PBE+D3(BJ) run on Hg3Mg3Se4S2 [Cm] (remark: doubtful: it includes the strain energy of another functional's geometry) finished: energy of mixing from HgMgS2 and HgMgSe2 in the P3m1 structure = 1.241 meV/atom